crystal & space group & system & theory & result \\
\hline
ScV$_{2}$Ga$_{4}$ intermetallic & I4/mmm, #139 & (101)-oriented surface, slab thickness = 12.0 Å & HLE17 & density of states within about 0.2 eV of the Fermi energy 0.844 states/eV per atom \\
Au$_{5}$In$_{2}$ intermetallic & C2/c, #15 & (110)-oriented surface, slab thickness = 9.6 Å & mBEEF & computed energy band gap 0.0 eV \\